Simulation summary

When HfTaNbWSi2 (Cm) is calculated with PET-OMAD-S (machine-learned potential), the volume is 16.0 Å³/atom.

When the Sc-Co-Al compound Sc₂CoAl₃ (P6₃/mmc) is calculated with MACE-MPA-0 (machine-learned potential), the volume is 16.6 Å³/atom.

We ran SevenNet-l3i5 (machine-learned potential) on the Rh-Cu compound RhCu₂ (P3̄m1) and found that its volume is 12.9 Å³/atom.

When RbK₂PtO₄ (rubidium potassium platinum oxide) (I4̄m2) is calculated with MACE-MPA-0 (machine-learned potential), the volume is 20.0 Å³/atom.